neutral N atom interacting with a neutral Lu atom in vacuum, lowest state found, head-on (180° c.m. scattering), c.m. energies by scalar-relativistic r2SCAN (remark: not checked against measurements) => turning-point distance for a collision energy of 1000 eV 0.4533 Å, turning-point distance for a collision energy of 3000 eV 0.3052 Å
neutral Sr atom interacting with a neutral Ta atom in vacuum, lowest state found, head-on (180° c.m. scattering), c.m. energies by scalar-relativistic LDA (remark: not checked against measurements; lacks spin-orbit coupling, which matters here) => turning-point distance for a collision energy of 1 eV 2.060 Å, turning-point distance for a collision energy of 3 eV 1.914 Å, turning-point distance for a collision energy of 10 eV 1.693 Å, turning-point distance for a collision energy of 30 eV 1.458 Å, turning-point distance for a collision energy of 100 eV 1.179 Å
neutral Li atom interacting with a neutral Kr atom in vacuum, lowest state found, head-on (180° c.m. scattering), c.m. energies by scalar-relativistic LDA (remark: not checked against measurements) => turning-point distance for a collision energy of 1000 eV 0.291 Å, turning-point distance for a collision energy of 3000 eV 0.1701 Å
neutral La atom interacting with a neutral W atom in vacuum, lowest state found, head-on (180° c.m. scattering), c.m. energies by scalar-relativistic MP2 (remark: not checked against measurements; lacks spin-orbit coupling, which matters here) => turning-point distance for a collision energy of 30 eV 1.484 Å, turning-point distance for a collision energy of 100 eV 1.242 Å
an isolated pair of neutral Fe and Ru atoms, lowest electronic state found, head-on collision, by centre-of-mass energy by scalar-relativistic Hartree-Fock (remark: not checked against measurements) => turning-point distance for a collision energy of 3 eV 1.943 Å, turning-point distance for a collision energy of 10 eV 1.608 Å, turning-point distance for a collision energy of 30 eV 1.287 Å, turning-point distance for a collision energy of 100 eV 1.017 Å, turning-point distance for a collision energy of 300 eV 0.802 Å, turning-point distance for a collision energy of 1000 eV 0.600 Å
an isolated pair of neutral Ne and Te atoms, lowest electronic state found, head-on collision, by centre-of-mass energy by scalar-relativistic ωB97M-V (remark: not checked against measurements) => turning-point distance for a collision energy of 1 eV 2.263 Å, turning-point distance for a collision energy of 3 eV 1.849 Å, turning-point distance for a collision energy of 10 eV 1.496 Å, turning-point distance for a collision energy of 30 eV 1.235 Å, turning-point distance for a collision energy of 100 eV 0.976 Å, turning-point distance for a collision energy of 300 eV 0.739 Å
neutral Ga atom interacting with a neutral Re atom in vacuum, lowest state found, head-on (180° c.m. scattering), c.m. energies by scalar-relativistic ωB97M-V (remark: not checked against measurements; lacks spin-orbit coupling, which matters here) => turning-point distance for a collision energy of 1 eV 1.985 Å, turning-point distance for a collision energy of 3 eV 1.845 Å, turning-point distance for a collision energy of 10 eV 1.631 Å, turning-point distance for a collision energy of 30 eV 1.397 Å, turning-point distance for a collision energy of 100 eV 1.119 Å
neutral O atom interacting with a neutral Sn atom in vacuum, lowest state found, head-on (180° c.m. scattering), c.m. energies by scalar-relativistic LDA (remark: not checked against measurements) => turning-point distance for a collision energy of 1 eV 1.384 Å, turning-point distance for a collision energy of 3 eV 1.351 Å, turning-point distance for a collision energy of 10 eV 1.266 Å, turning-point distance for a collision energy of 30 eV 1.125 Å, turning-point distance for a collision energy of 100 eV 0.898 Å, turning-point distance for a collision energy of 300 eV 0.675 Å
neutral Mn atom interacting with a neutral Tc atom in vacuum, lowest state found, head-on (180° c.m. scattering), c.m. energies by scalar-relativistic Hartree-Fock (remark: not checked against measurements) => turning-point distance for a collision energy of 10 eV 1.649 Å, turning-point distance for a collision energy of 30 eV 1.285 Å, turning-point distance for a collision energy of 100 eV 1.013 Å, turning-point distance for a collision energy of 300 eV 0.799 Å, turning-point distance for a collision energy of 1000 eV 0.597 Å, turning-point distance for a collision energy of 3000 eV 0.4151 Å
neutral Lu atom interacting with a neutral Pt atom in vacuum, lowest state found, head-on (180° c.m. scattering), c.m. energies by scalar-relativistic MP2 (remark: not checked against measurements) => turning-point distance for a collision energy of 300 eV 0.983 Å
an isolated pair of neutral B and Sb atoms, lowest electronic state found, head-on collision, by centre-of-mass energy by scalar-relativistic CCSD(T) (remark: not checked against measurements) => turning-point distance for a collision energy of 1000 eV 0.4027 Å, turning-point distance for a collision energy of 3000 eV 0.2545 Å
neutral Ge atom interacting with a neutral Ag atom in vacuum, lowest state found, head-on (180° c.m. scattering), c.m. energies by scalar-relativistic r2SCAN (remark: not checked against measurements) => turning-point distance for a collision energy of 1000 eV 0.631 Å, turning-point distance for a collision energy of 3000 eV 0.4565 Å
an isolated pair of neutral Kr and Zr atoms, lowest electronic state found, head-on collision, by centre-of-mass energy by scalar-relativistic CCSD(T) (remark: not checked against measurements) => turning-point distance for a collision energy of 1000 eV 0.634 Å, turning-point distance for a collision energy of 3000 eV 0.4547 Å
neutral Li atom interacting with a neutral Hf atom in vacuum, lowest state found, head-on (180° c.m. scattering), c.m. energies by scalar-relativistic CCSD(T) (remark: not checked against measurements) => turning-point distance for a collision energy of 300 eV 0.528 Å, turning-point distance for a collision energy of 1000 eV 0.345 Å, turning-point distance for a collision energy of 3000 eV 0.2174 Å
neutral P atom interacting with a neutral Ge atom in vacuum, lowest state found, head-on (180° c.m. scattering), c.m. energies by scalar-relativistic LDA (remark: not checked against measurements) => turning-point distance for a collision energy of 1000 eV 0.4902 Å, turning-point distance for a collision energy of 3000 eV 0.3248 Å
neutral Ni atom interacting with a neutral Hg atom in vacuum, lowest state found, head-on (180° c.m. scattering), c.m. energies by scalar-relativistic CCSD(T) (remark: not checked against measurements) => turning-point distance for a collision energy of 1 eV 2.089 Å, turning-point distance for a collision energy of 30 eV 1.408 Å, turning-point distance for a collision energy of 100 eV 1.133 Å, turning-point distance for a collision energy of 300 eV 0.889 Å
an isolated pair of neutral O and Zn atoms, lowest electronic state found, head-on collision, by centre-of-mass energy by scalar-relativistic r2SCAN (remark: not checked against measurements) => turning-point distance for a collision energy of 1 eV 1.367 Å, turning-point distance for a collision energy of 3 eV 1.298 Å, turning-point distance for a collision energy of 10 eV 1.164 Å, turning-point distance for a collision energy of 30 eV 0.993 Å, turning-point distance for a collision energy of 100 eV 0.768 Å, turning-point distance for a collision energy of 300 eV 0.568 Å
neutral Si atom interacting with a neutral Hg atom in vacuum, lowest state found, head-on (180° c.m. scattering), c.m. energies by scalar-relativistic LDA (remark: not checked against measurements) => turning-point distance for a collision energy of 1000 eV 0.581 Å, turning-point distance for a collision energy of 3000 eV 0.4061 Å
neutral Cs atom interacting with a neutral W atom in vacuum, lowest state found, head-on (180° c.m. scattering), c.m. energies by scalar-relativistic CCSD(T) (remark: not checked against measurements) => turning-point distance for a collision energy of 300 eV 1.020 Å
an isolated pair of neutral Na and Ag atoms, lowest electronic state found, head-on collision, by centre-of-mass energy by scalar-relativistic r2SCAN (remark: not checked against measurements) => turning-point distance for a collision energy of 1 eV 1.857 Å, turning-point distance for a collision energy of 3 eV 1.713 Å, turning-point distance for a collision energy of 10 eV 1.482 Å, turning-point distance for a collision energy of 30 eV 1.244 Å, turning-point distance for a collision energy of 100 eV 0.976 Å, turning-point distance for a collision energy of 300 eV 0.727 Å
neutral In atom interacting with a neutral Ta atom in vacuum, lowest state found, head-on (180° c.m. scattering), c.m. energies by scalar-relativistic CCSD(T) (remark: not checked against measurements; lacks spin-orbit coupling, which matters here) => turning-point distance for a collision energy of 1 eV 2.163 Å, turning-point distance for a collision energy of 3 eV 2.020 Å, turning-point distance for a collision energy of 10 eV 1.791 Å, turning-point distance for a collision energy of 30 eV 1.532 Å, turning-point distance for a collision energy of 100 eV 1.232 Å
neutral V atom interacting with a neutral Cs atom in vacuum, lowest state found, head-on (180° c.m. scattering), c.m. energies by scalar-relativistic Hartree-Fock (remark: not checked against measurements) => turning-point distance for a collision energy of 3 eV 2.313 Å, turning-point distance for a collision energy of 10 eV 1.845 Å, turning-point distance for a collision energy of 30 eV 1.499 Å, turning-point distance for a collision energy of 100 eV 1.160 Å, turning-point distance for a collision energy of 300 eV 0.884 Å, turning-point distance for a collision energy of 1000 eV 0.619 Å
neutral Mg atom interacting with a neutral Sb atom in vacuum, lowest state found, head-on (180° c.m. scattering), c.m. energies by scalar-relativistic MP2 (remark: not checked against measurements) => turning-point distance for a collision energy of 1000 eV 0.527 Å
neutral Zr atom interacting with a neutral Pd atom in vacuum, lowest state found, head-on (180° c.m. scattering), c.m. energies by scalar-relativistic Hartree-Fock (remark: not checked against measurements) => turning-point distance for a collision energy of 1 eV 2.019 Å, turning-point distance for a collision energy of 3 eV 1.848 Å, turning-point distance for a collision energy of 10 eV 1.616 Å, turning-point distance for a collision energy of 30 eV 1.391 Å, turning-point distance for a collision energy of 100 eV 1.135 Å, turning-point distance for a collision energy of 300 eV 0.912 Å